First-principles data

crystal & system & method & remark & result \\
\hline
cyclo[C(CH2)CCCCHCH](ads) + O(ads) → cyclo[C(CH)CCCCHCH](ads) + OH(ads) on Ru(10-15) & - & r²SCAN+rVV10//rev-vdW-DF2 & not checked against measurements & surface reaction energy ΔE, each adsorbate in its own cell 0.48 eV \\
pristine W(110) & reaction [S]* + Ta(NMe2)5 → NMe2* + [S]Ta(NMe2)4* (Ta(NMe2)5 = pentakis(dimethylamido)tantalum) at a full inhibitor layer of butanethiol (bound by BuSH → C4H9* + S* + ½ H2; 2.7 per nm²), less one molecule per cell,, supercell area of 1.48 nm² & r²SCAN+rVV10 & not checked against measurements & reaction energy before product desorption, relative to the separated reactants -0.16 eV \\
(2×1) phase of H-covered Si(001) & reaction BH3(g) + H* → BH2* + H2(g) (exchange with a surface group; the two bonds swap partners) at a surface Ge atom next to Si, surface supercell of 2.36 nm² & ωB97M-V//r²SCAN+rVV10 & not checked against measurements & E(separated products) − E(separated reactants) 0.04 eV \\
surface reaction CH2CHCHC* → CHCHCHC* + H* on the Al-terminated γ-TiAl(110) surface & - & RPBE//rev-vdW-DF2 & not checked against measurements & surface reaction energy ΔE, each adsorbate in its own cell -0.33 eV \\
reaction (MeCp)* + O* → cyclo[C(CH2)CHCHCHCH]* + OH* on Rh(211) & - & r²SCAN+rVV10//rev-vdW-DF2 & not checked against measurements; the slab's lower magnetic state isn't used & surface reaction energy ΔE, each adsorbate in its own cell -0.56 eV \\
reaction Ta(CH3O)* + H* → Ta* + CH3OH* on Al-terminated Al3Ta(110) & - & optB88-vdW//rev-vdW-DF2 & this method puts whole depositions too far uphill & surface reaction energy ΔE, each adsorbate in its own cell 1.45 eV \\
the reaction CCCHO* → CCCO* + H* on Cu(111) & - & rev-vdW-DF2 & not checked against measurements & surface reaction energy ΔE, each adsorbate in its own cell 0.25 eV \\
elementary step CCHCHCCCHO* + O* → CCHCHCCCO* + OH* on Mo(111) & - & r²SCAN+rVV10//rev-vdW-DF2 & not checked against measurements & surface reaction energy ΔE, each adsorbate in its own cell 0.29 eV \\
the reaction SiH3CH3* → SiH2CH3* + H* on Si-terminated C54-TiSi2(111) & - & rev-vdW-DF2 & not checked against measurements & surface reaction energy ΔE, each adsorbate in its own cell -0.37 eV \\
ZnF2(110) & ligand transfer F* + Hhfac → hfac* + HF, which hands hfac to a top Zn atom (originally bonded to 5 F), 1.65 nm² cell & HSE06-D3(BJ)//r²SCAN+rVV10 & not checked against measurements; the product has a lower form & energy of reaction between the separated reactants and the separated products -0.02 eV \\
otherwise H-covered Si(001)-2×1, strained by +3.0% in its plane & reaction Cl* + H* → HCl(g) (recombinative desorption) at neighbouring atoms of two dimers in one row (Si-Cl and Si-H), 2.51 nm² cell & HSE06-D3(BJ)//r²SCAN+rVV10 & not checked against measurements & reaction energy to the separated products 3.10 eV; pre-desorption reaction energy (to adsorbed products) 2.83 eV; E_des of the gaseous product 0.26 eV \\
surface reaction TiCpCl3(ads) + AlCl3(ads) → TiCpCl2(ads) + AlCl4(ads) on Al-terminated Al3Ti(110) & - & RPBE//rev-vdW-DF2 & this method puts whole depositions too far uphill & surface reaction energy ΔE, each adsorbate in its own cell 0.05 eV \\